DFT results

At the r2SCAN+rVV10 level, non-polar orthorhombic (Pbcn) HfO2 with Si on 6.25% of the cation sites, with the dopants filling adjacent cation planes in turn, normal to the polar phase's c axis (variable-cell relaxation to zero stress, Hf30Si2O64 supercell) (remark: not checked against measurements) shows a shortest edge of the pseudocubic cell of 4.880 Å, a middle edge of the pseudocubic cell of 5.134 Å and a longest edge of the pseudocubic cell of 5.654 Å.

According to DFT-PBEsol, barium-doped ZrO2 in the polar Pca2_1 phase, Ba on 3.12% of cation sites with compensating V_O on 1.56% of O sites (-2% biaxial strain relative to the polar phase's (001) plane, lowest-energy orientation for this phase, one Zr31BaO63 SQS cell) (remark: not checked against measurements) has a shortest edge of the pseudocubic cell of 4.951 Å, a middle edge of the pseudocubic cell of 5.170 Å and a longest edge of the pseudocubic cell of 5.295 Å.

At the DFT-PBEsol level, tetragonal (P42/nmc) Hf0.5Zr0.5O2 with Si on 12.5% of the cation sites (stress-free, one quasi-random Hf14Zr14Si4O64 cell) (remark: not checked against measurements; the tetragonal cell is distorted, and is tetragonal only on average) shows a shortest edge of the pseudocubic cell of 4.999 Å, a middle edge of the pseudocubic cell of 5.051 Å and a longest edge of the pseudocubic cell of 5.215 Å.

According to r2SCAN+rVV10, monoclinic (P21/c) ZrO2 with Sc on 12.5% of the cation sites and F on 6.25% of the anion sites (stress-free, one quasi-random Zr28Sc4O60F4 cell) (remark: not checked against measurements) has a shortest edge of the pseudocubic cell of 5.143 Å, a middle edge of the pseudocubic cell of 5.201 Å and a longest edge of the pseudocubic cell of 5.313 Å.

According to DFT (LDA), tetragonal HfO2 (P42/nmc) (lattice-matched to the polar phase's (011) plane under +2% biaxial strain, in its own preferred orientation by energy) (remark: not checked against measurements; the tetragonal cell is distorted, and is tetragonal only on average) has a shortest edge of the pseudocubic cell of 4.988 Å, a middle edge of the pseudocubic cell of 4.989 Å and a longest edge of the pseudocubic cell of 5.286 Å.

At the DFT (LDA) level, the tetragonal polymorph of HfO2 (P42/nmc) with cerium replacing 6.25% of the host cations (-2% biaxial strain relative to the polar phase's (111) plane, lowest-energy orientation for this phase, one Hf30Ce2O64 SQS cell) (remark: not checked against measurements; the tetragonal cell is distorted, and is tetragonal only on average) shows a shortest edge of the pseudocubic cell of 5.082 Å, a middle edge of the pseudocubic cell of 5.088 Å and a longest edge of the pseudocubic cell of 5.211 Å.

According to DFT-PBEsol, monoclinic (P21/c) Hf0.5Zr0.5O2 with La on 6.25% of the cation sites, Ge on 3.12% of the cation sites and compensating vacancies on 1.56% of the O sites (stress-free, one quasi-random Zr15Hf14La2GeO63 cell) (remark: not checked against measurements) has a shortest edge of the pseudocubic cell of 5.141 Å, a middle edge of the pseudocubic cell of 5.197 Å and a longest edge of the pseudocubic cell of 5.322 Å.

According to DFT-PBEsol, antipolar orthorhombic (Pbca) ZrO2 with Al on 12.5% of the cation sites, Ti on 6.25% of the cation sites and compensating vacancies on 3.12% of the O sites (stress-free, one quasi-random Zr26Al4Ti2O62 cell) (remark: not checked against measurements) has a shortest edge of the pseudocubic cell of 4.985 Å, a middle edge of the pseudocubic cell of 5.035 Å and a longest edge of the pseudocubic cell of 5.171 Å.

According to DFT-HSE06, Sc,F-codoped t-ZrO2 (P42/nmc) with 6.25% Sc on the cation sublattice and 3.12% F on the anion sublattice (no applied stress, one SQS realization with cell contents Zr30Sc2O62F2) (remark: not checked against measurements) has a shortest edge of the pseudocubic cell of 5.078 Å, a middle edge of the pseudocubic cell of 5.079 Å and a longest edge of the pseudocubic cell of 5.205 Å.

At the r2SCAN+rVV10 level, HfO2 + 6.25 at.% In + 6.25 at.% Nb (cation basis), orthorhombic Pbca, antipolar (no applied stress, one SQS realization with cell contents Hf28In2Nb2O64) (remark: not checked against measurements) shows a shortest edge of the pseudocubic cell of 4.988 Å, a middle edge of the pseudocubic cell of 5.048 Å and a longest edge of the pseudocubic cell of 5.216 Å.

At the DFT-r2SCAN level, antipolar orthorhombic (Pbca) HfO2 with C on 3.12% of the cation sites (stress-free, one quasi-random Hf31CO64 cell) (remark: not checked against measurements) shows a shortest edge of the pseudocubic cell of 5.016 Å, a middle edge of the pseudocubic cell of 5.067 Å and a longest edge of the pseudocubic cell of 5.228 Å.

According to DFT-HSE06, Sn-doped m-ZrO2 (P21/c), 25 cat% Sn (no applied stress, one SQS realization with cell contents Zr24Sn8O64) (remark: not checked against measurements) has a shortest edge of the pseudocubic cell of 5.103 Å, a middle edge of the pseudocubic cell of 5.149 Å and a longest edge of the pseudocubic cell of 5.412 Å.

According to DFT-PBEsol, Y,F-codoped t-HfO2 (P42/nmc) with 6.25% Y on the cation sublattice and 3.12% F on the anion sublattice (no applied stress, one SQS realization with cell contents Hf30Y2O62F2) (remark: not checked against measurements; the tetragonal cell is distorted, and is tetragonal only on average) has a shortest edge of the pseudocubic cell of 5.085 Å, a middle edge of the pseudocubic cell of 5.086 Å and a longest edge of the pseudocubic cell of 5.179 Å.

At the DFT (LDA) level, Hf0.5Zr0.5O2, tetragonal, S.G. P42/nmc, cation sites 12.5% Sc and 12.5% Nb (no applied stress, one SQS realization with cell contents Hf12Zr12Sc4Nb4O64) (remark: not checked against measurements) shows a shortest edge of the pseudocubic cell of 4.998 Å, a middle edge of the pseudocubic cell of 5.013 Å and a longest edge of the pseudocubic cell of 5.093 Å.

At the DFT-r2SCAN level, Tm-doped m-ZrO2 (P21/c), 12.5 cat% Tm, with 3.12% compensating O vacancies (no applied stress, one SQS realization with cell contents Zr28Tm4O62) (remark: not checked against measurements) shows a shortest edge of the pseudocubic cell of 5.212 Å, a middle edge of the pseudocubic cell of 5.223 Å and a longest edge of the pseudocubic cell of 5.373 Å.

At the DFT-r2SCAN level, antipolar orthorhombic (Pbca) ZrO2 with Ce on 12.5% of the cation sites, with the dopants filling adjacent cation planes in turn, normal to the polar phase's a axis (variable-cell relaxation to zero stress, Zr28Ce4O64 supercell) shows a shortest edge of the pseudocubic cell of 5.099 Å, a middle edge of the pseudocubic cell of 5.143 Å and a longest edge of the pseudocubic cell of 5.311 Å.

At the DFT (LDA) level, Cd:Hf0.5Zr0.5O2 in the antipolar Pbca phase, 3.12 cation% Cd, with compensating V_O on 1.56% of O sites (no applied stress, one SQS realization with cell contents Zr16Hf15CdO63) (remark: not checked against measurements) shows a shortest edge of the pseudocubic cell of 4.968 Å, a middle edge of the pseudocubic cell of 5.036 Å and a longest edge of the pseudocubic cell of 5.197 Å.

According to DFT (LDA), orthorhombic antipolar HfO2 (space group No. 61, Pbca) containing titanium on 6.25% of its cation sites (-3% biaxial strain relative to the polar phase's (001) plane, lowest-energy orientation for this phase, one Hf30Ti2O64 SQS cell) (remark: not checked against measurements) has a shortest edge of the pseudocubic cell of 4.809 Å, a middle edge of the pseudocubic cell of 5.015 Å and a longest edge of the pseudocubic cell of 5.202 Å.

At the DFT-HSE06 level, 6.25 cat.% Y + 3.12 cat.% Si co-doped tetragonal ZrO2 (P42/nmc) with compensating O vacancies on 1.56% of O sites (no applied stress, one SQS realization with cell contents Zr29Y2SiO63) (remark: not checked against measurements; the tetragonal cell is distorted, and is tetragonal only on average) shows a shortest edge of the pseudocubic cell of 5.089 Å, a middle edge of the pseudocubic cell of 5.107 Å and a longest edge of the pseudocubic cell of 5.202 Å.

At the DFT-PBEsol level, Gd-doped tetragonal (P42/nmc) HfO2 with Gd on 6.25% of cation sites and compensating vacancies on 1.56% of O sites (0% biaxial strain relative to the polar phase's (001) plane, lowest-energy orientation for this phase, one Hf30Gd2O63 SQS cell) (remark: not checked against measurements; the tetragonal cell is distorted, and is tetragonal only on average) shows a shortest edge of the pseudocubic cell of 5.036 Å, a middle edge of the pseudocubic cell of 5.091 Å and a longest edge of the pseudocubic cell of 5.247 Å.

According to DFT-r2SCAN, calcium-doped Hf0.5Zr0.5O2 in the polar Pca2_1 phase, Ca on 3.12% of cation sites with compensating V_O on 1.56% of O sites (-2% biaxial strain relative to the polar phase's (111) plane, lowest-energy orientation for this phase, one Zr16Hf15CaO63 SQS cell) (remark: not checked against measurements) has a shortest edge of the pseudocubic cell of 5.026 Å, a middle edge of the pseudocubic cell of 5.069 Å and a longest edge of the pseudocubic cell of 5.221 Å.

At the DFT-PBEsol level, monoclinic HfO2 of space group P21/c doped with Y (3.12% of cation sites) and Gd (3.12% of cation sites), compensated by vacancies on 1.56% of O sites (no applied stress, one SQS realization with cell contents Hf30YGdO63) (remark: not checked against measurements) shows a shortest edge of the pseudocubic cell of 5.118 Å, a middle edge of the pseudocubic cell of 5.196 Å and a longest edge of the pseudocubic cell of 5.287 Å.

At the DFT (LDA) level, yttrium and niobium co-doped o-HfO2 (Pbcn), dopant contents 3.12% Y and 3.12% Nb of cation sites (no applied stress, one SQS realization with cell contents Hf30YNbO64) (remark: not checked against measurements) shows a shortest edge of the pseudocubic cell of 4.891 Å, a middle edge of the pseudocubic cell of 5.149 Å and a longest edge of the pseudocubic cell of 5.643 Å.

At the DFT-PBEsol level, antipolar orthorhombic (Pbca) HfO2 with V on 6.25% of the cation sites and N on 3.12% of the anion sites (stress-free, one quasi-random Hf30V2O62N2 cell) (remark: not checked against measurements) shows a shortest edge of the pseudocubic cell of 4.973 Å, a middle edge of the pseudocubic cell of 5.034 Å and a longest edge of the pseudocubic cell of 5.202 Å.